Calculated properties

| Formula | Space group | System | Method | Remark | Result |
|---|---|---|---|---|---|
| BaAuIn2Ge | I4mm | (100) surface, 7.0 Å film | LDA | - | DOS within ~0.2 eV of E_F 0.492 states/eV per atom |
| Sn3Si6C | No. 44 | - | HSE06 | - | DOS within ~0.2 eV of E_F 0.119 states/eV per atom |
| InTeS2 | R-3m | (11-20) surface, 5.7 Å film | HSEsol | doubtful: the k-mesh, or the interpolation on it, may be too coarse | DOS within ~0.2 eV of E_F 0.266 states/eV per atom |
| ZnPtSr2 | No. 11 | - | r2SCAN | - | DOS within ~0.2 eV of E_F 0.515 states/eV per atom |
| Au8ZnAl2 | P-1 | (001) surface, 13.2 Å film | r²SCAN+SOC | - | DOS within ~0.2 eV of E_F 0.289 states/eV per atom |
| Mg3Ba4 | No. 139 | - | PBEsol | - | DOS within ~0.2 eV of E_F 0.892 states/eV per atom |
| Nb4W3Mo2 | P-3m1 | (10-10) surface, 7.8 Å film | PBEsol | doubtful | DOS within ~0.2 eV of E_F 0.914 states/eV per atom |
| MoW4Nb | No. 12 | - | HSE06 | - | DOS within ~0.2 eV of E_F 0.314 states/eV per atom |
| PtRuW2 | No. 139 | - | rev-vdW-DF2 | - | DOS within ~0.2 eV of E_F 0.469 states/eV per atom; average v_F 6.759 10⁵ m/s |
| NiCu2AsS4 | No. 121 | (100)-oriented surface, 13.0 Å thick | vdW-DF-C09 | - | DOS within ~0.2 eV of E_F 0.510 states/eV per atom |
| PtTi | - | slab cut parallel to the (110) plane, film thickness ~8 Å | HSE06 | - | DOS within ~0.2 eV of E_F 0.472 states/eV per atom |
| V5Al3 | I4/mmm | (100) surface, 7.3 Å film | PBEsol | - | DOS within ~0.2 eV of E_F 0.913 states/eV per atom |
| Al2CuNi2Ti | No. 38 | (010)-oriented surface, 4.2 Å thick | HSE06 | - | DOS within ~0.2 eV of E_F 0.552 states/eV per atom |
| Ga3Y | No. 221 | - | r²SCAN+rVV10 | - | DOS within ~0.2 eV of E_F 0.384 states/eV per atom; average v_F 8.059 10⁵ m/s |
| FeCuO | P4/nmm | - | LDA | not the ground state | DOS within ~0.2 eV of E_F 0.723 states/eV per atom; spin polarisation of the electronic states near the Fermi level -43.09 %; largest on-site spin moment 2.967 μB |
| In2CuNi2 | - | slab cut parallel to the (11-20) plane, ca. 8 Å thick, in the ordered crystal's own setting, outermost In sites occupied by Sn | HISS | - | DOS within ~0.2 eV of E_F 0.418 states/eV per atom |
| Al3CuAg3 | No. 107 | (110)-oriented surface, 8.4 Å thick | HSE06 | - | DOS within ~0.2 eV of E_F 0.238 states/eV per atom |
| Ti4HfC2N3 | No. 12 | - | TM | - | DOS within ~0.2 eV of E_F 0.327 states/eV per atom |
| AuCu3-type YTl3 | Pm-3m | (111) surface, 10.8 Å film | r2SCAN | doubtful | DOS within ~0.2 eV of E_F 0.601 states/eV per atom |
| PdTa2 | No. 129 | (001)-oriented surface, 9.3 Å thick | HSE06 | - | DOS within ~0.2 eV of E_F 0.770 states/eV per atom |
| PtSrAs | No. 187 | (11-20)-oriented surface, 10.6 Å thick | r2SCAN | - | DOS within ~0.2 eV of E_F 0.447 states/eV per atom |
| RuLiO3 | No. 167 | (11-20)-oriented surface, 5.1 Å thick | PBEsol | - | DOS within ~0.2 eV of E_F 0.626 states/eV per atom |
| CoGe2 | No. 140 | (101)-oriented surface, 9.4 Å thick | LDA | - | DOS within ~0.2 eV of E_F 0.624 states/eV per atom |
| Ir3Sn4 | - | (10-11) film, about 7 Å thick, with Si for the outermost Sn | PBEsol | doubtful | DOS within ~0.2 eV of E_F 0.426 states/eV per atom |